We ran MEAM (force field) on the (100) surface of PtNi5 (Cmmm) (3.6 Å film) and found that its surface energy γ is 1.93 J m-2.
We ran SevenNet-0 (machine-learned potential) on the HfZrO4 (001) surface (No. 14) (5.3 Å thin film) and found that its surface energy γ is 1.13 J m-2.
When the (010) surface of Ti3SeS2 (Cm) (8.2 Å film) is calculated with r2SCAN (remark: doubtful: it includes the strain energy of another functional's geometry), the surface energy γ is 1.60 J m-2.
When the Mo3WSi8 (010) surface (No. 71) (11.7 Å thin film) is calculated with SevenNet-l3i5 (machine-learned potential), the surface energy γ is 1.69 J m-2.
We ran PBE on the epsilon-TiH2 (101) surface (No. 139) (5.1 Å thin film) and found that its surface energy γ is 1.28 J m-2.
We ran PBE on the Ag3PS4 (100) surface (No. 31) (15.1 Å thin film) (remark: doubtful: it includes the strain energy of another functional's geometry) and found that its surface energy γ is 0.21 J m-2.
When the antifluorite Mg2Ge (111) surface (7.3 Å thin film) is calculated with SCAN (remark: doubtful: it includes the strain energy of another functional's geometry), the surface energy γ is 0.67 J m-2.
When the A7 Sb (0001) surface (3.7 Å thin film) is calculated with PBE, the surface energy γ is 0.15 J m-2.
We ran PBEsol on the VMoN2 (11-20) surface (No. 187) (5.6 Å thin film) and found that its surface energy γ is 2.64 J m-2.
We ran r2SCAN on the SnSi4C2Ge3 (010) surface (No. 8) (5.5 Å thin film) (remark: doubtful: it includes the strain energy of another functional's geometry) and found that its surface energy γ is 1.32 J m-2.
We ran CHGNet 0.3.0 (machine-learned potential) on the ZrTi2C3 (10-10) surface (No. 164) (5.5 Å thin film) and found that its surface energy γ is 2.83 J m-2.
We ran PBE+D3(BJ) on the Hg3S2Te (11-20) surface (No. 156) (8.8 Å thin film) (remark: doubtful: it includes the strain energy of another functional's geometry) and found that its surface energy γ is 0.24 J m-2.